DFT results

PBEsol gives hexagonal RbY2TlS4 [P-6m2] (remark: without LO-TO splitting) a maximum zone-center phonon frequency (no LO-TO splitting) of 306 cm^-1.
PET-MAD-S 1.6+D3(BJ) (machine-learned potential) predicts that monoclinic TeSe2 [C2] (remark: doubtful: it relaxed to a cell whose proportions differ from the given one's by over 8%; without LO-TO splitting) has a maximum zone-center phonon frequency (no LO-TO splitting) of 211 cm^-1.